DFT results

selenium–gold neutral-atom pair in isolation, lowest electronic state found, relative to the separated-atom limit
functional: scalar-relativistic LDA
remark: not checked against measurements
interaction energy (0.8 Å apart): 569.2 eV
interaction energy (0.9 Å apart): 349.1 eV
interaction energy (1 Å apart): 215.5 eV
interaction energy (1.1 Å apart): 132.4 eV
interaction energy (1.2 Å apart): 81.48 eV
interaction energy (1.3 Å apart): 49.82 eV

nickel–germanium neutral-atom pair in isolation, lowest electronic state found, relative to the separated-atom limit
functional: scalar-relativistic PBE0
remark: not checked against measurements
interaction energy (0.6 Å apart): 771.8 eV
interaction energy (0.7 Å apart): 451.9 eV
interaction energy (0.8 Å apart): 268.1 eV
interaction energy (0.9 Å apart): 161.5 eV
interaction energy (1 Å apart): 95.70 eV
interaction energy (1.1 Å apart): 57.02 eV